Computed values

Q: What does rev-vdW-DF2 give for the band of the O-H stretch of OH bonded to Hf (the lower in wavenumber of 2 such; one mode per cell) at the reacting site after the step Hf-O-H* + SiH3(NiPr2) → Hf-O-SiH3* + HNiPr2 (earlier: HfCl4 binds at O-H and loses Cl as HCl, then H2O replaces the grafted group's Cl with OH, releasing HCl (three times)) on hydroxylated α-cristobalite SiO2(101) (single silanols, 4.9 OH/nm²) (supercell cross-section 1.6 nm²) (remark: such values missed their lab check in r2SCAN+rVV10; the product may have lower forms)?
A: The harmonic wavenumber is 3689 cm-1.